Simulation summary

Crystal, Method, Remark, Standard deviation over sites of the effective correlation energy U [eV]
interstitial O in amorphous In-Ga-Zn oxide (In:Ga:Zn = 4:1:1), HSE06 (relaxed in HSE06), "a learned potential made the glass; not checked against measurements, and a related check on crystals missed", 0.33